Simulation summary

Task: estimate the HSE result for Ti substituting for Hf in Hf2C [Fd-3m] (1 in 32).
Answer: theoretical energy gap between occupied and unoccupied states 0.158 eV